r²SCAN+rVV10 run on α-quartz SiO₂(0001) with a geminal silanol density of 9.7 nm⁻², O atom (in CH2O; bonded to C, and to Si of the surface; accepting an H bond from O) of reacted HCHO (turned into CH3O2 (with OH from the slab, on Si)), coverage 0.70 per nm² (remark: other products may be lower) finished: bond length O-C = 1.44 Å, bond length O-Si (to the surface) = 1.64 Å, hydrogen-bond length from H to its acceptor (accepted from O) = 1.70 Å, height above the adsorbate-free surface's top heavy atom = 0.2 Å
r²SCAN+rVV10 run on adsorbate-free Si(100) with buckled Si-Si dimers in a p(2×2) arrangement, O atom (in C5MoO5; bonded to C, and to Si of the surface) of reacted Mo(CO)6 (split into C5MoO5 (on Si) and CO (on Si)), coverage 0.85 per nm² (remark: other products may be lower) finished: bond length O-C = 1.20 Å, bond length O-Si (to the surface) = 1.91 Å, height above the adsorbate-free surface's top heavy atom = 1.2 Å
r²SCAN+rVV10 run on bare alpha-Al₂O₃ (0001), O atom (in C3H5O2; bonded to C; accepting an H bond from O) of reacted EtCOOH (split into C3H5O2 (on Al) and H (on O)), coverage 0.73 per nm² (remark: other products may be lower) finished: bond length O-C = 1.24 Å, hydrogen-bond length from H to its acceptor (accepted from O) = 1.52 Å, height above the adsorbate-free surface's top heavy atom = 2.3 Å
r²SCAN+rVV10 run on β-Si₃N₄(0001) surface with 6.0 NH₂ and 6.0 NH groups per nm², O atom (in CH2O; bonded to C, and to Si of the surface; accepting an H bond from N) of reacted HCHO (turned into CH4NO (with NH2 from the slab, on Si)), coverage 0.67 per nm² (remark: other products may be lower) finished: bond length O-C = 1.42 Å, bond length O-Si (to the surface) = 1.65 Å, hydrogen-bond length from H to its acceptor (accepted from N) = 2.22 Å, height above the adsorbate-free surface's top heavy atom = -0.2 Å
r²SCAN+rVV10 run on Mo(110), with half a layer of O in threefold hollows (2×1), O atom (bonded to C, and to 2 Mo of the surface) of intact adsorbed butanal, coverage 0.89 per nm² finished: bond length O-C = 1.40 Å, shortest bond length O-Mo (to the surface) = 2.06 Å, longest bond length O-Mo (to the surface) = 2.21 Å, height above the adsorbate-free surface's top heavy atom = 0.6 Å